Calculated properties

Crystal  Symmetry  Case  Theory  Remark  Result  experiment
corundum-type V2O3  -  -  rMS-RPBEl  -  density of electronic states g(E) within roughly 0.4 eV on either side of the Fermi level 0.430 states/eV per atom; spin polarisation in the vicinity of the Fermi level 98.18 %; maximum atom-resolved spin moment 1.912 μB  ordered moment = 1.2 μB (for V)
Cu4Pt5  P1, No. 1  -  r2SCAN meta-GGA  -  density of electronic states g(E) within roughly 0.4 eV on either side of the Fermi level 0.763 states/eV per atom  -
Mg3TiTa3N8  R-3m  neutral Ta vacancy, 30-atom cell  r²SCAN+SOC  -  density of electronic states g(E) within roughly 0.4 eV on either side of the Fermi level 0.204 states/eV per atom  -
Zn3AuNiRhZr3  P3, No. 143  neutral Au_Zn defect, periodic cell with 27 atoms  WC  -  density of electronic states g(E) within roughly 0.4 eV on either side of the Fermi level 0.663 states/eV per atom  -
Sc2Ba3O7  I4/mmm, No. 139  -  r²SCAN+SOC  doubtful: a missing or small moment may come from starting with too little spin, or none  density of electronic states g(E) within roughly 0.4 eV on either side of the Fermi level 0.936 states/eV per atom  -
CuTiZrS4  Imma  neutral Cu vacancy, 28-atom cell  r²SCAN-L  -  density of electronic states g(E) within roughly 0.4 eV on either side of the Fermi level 0.473 states/eV per atom  -
Sc3PdAg2  P4/mmm  neutral Pd vacancy, 24-atom cell  revTPSS  -  density of electronic states g(E) within roughly 0.4 eV on either side of the Fermi level 0.951 states/eV per atom  -
AuCo15Fe4Ti4  R3m, No. 160  -  r2SCAN meta-GGA  doubtful  density of electronic states g(E) within roughly 0.4 eV on either side of the Fermi level 0.990 states/eV per atom; spin polarisation in the vicinity of the Fermi level -55.67 %; maximum atom-resolved spin moment 3.146 μB  -
Bi3Sn3Cu4Au2  P3m1, No. 156  -  r²SCAN+SOC  -  density of electronic states g(E) within roughly 0.4 eV on either side of the Fermi level 0.391 states/eV per atom  -
Co2AuSe4  I41/amd  -  r²SCAN+rVV10  -  density of electronic states g(E) within roughly 0.4 eV on either side of the Fermi level 0.402 states/eV per atom  -
RuAg2Zn5  Fmmm  neutral Ag vacancy, 32-atom cell  DFT-LDA  -  density of electronic states g(E) within roughly 0.4 eV on either side of the Fermi level 0.357 states/eV per atom  -
MgAu5Bi  P4/mmm  neutral Au-on-Bi antisite, 28-atom cell  DFT (PBEsol)  -  density of electronic states g(E) within roughly 0.4 eV on either side of the Fermi level 0.353 states/eV per atom  -
NbTi3O8  Cm  -  GFN1-xTB (tight binding)  -  density of electronic states g(E) within roughly 0.4 eV on either side of the Fermi level 0.515 states/eV per atom  -
IrCoGa2  Fm-3m  Fe substituting for Ir, 1 in 8  r2SCAN meta-GGA  -  density of electronic states g(E) within roughly 0.4 eV on either side of the Fermi level 0.413 states/eV per atom; spin polarisation in the vicinity of the Fermi level 19.54 %; maximum atom-resolved spin moment 1.520 μB  -
Nb3Sr4O10  I4/mmm, No. 139  -  HSE12s  -  density of electronic states g(E) within roughly 0.4 eV on either side of the Fermi level 0.180 states/eV per atom  -
Al9Ru2Y3  Immm, No. 71  neutral V_Al defect (8-fold site), periodic cell with 28 atoms  BLYP  doubtful: the average over energy may be far from the value at the Fermi level itself, and can even change the other way  density of electronic states g(E) within roughly 0.4 eV on either side of the Fermi level 0.533 states/eV per atom  -